Calculated properties

Compound & Space group & Case & Method & Volume [Å³/atom] \\
\hline
GeSb$_{2}$Se$_{2}$Te$_{2}$ & R$\bar{3}$m & pressurized to 2 GPa & r2SCAN meta-GGA & 25.9 \\
ordered Cd$_{0.75}$Zn$_{0.25}$S & C2/m & - & DFT (PBEsol) & 18.8 \\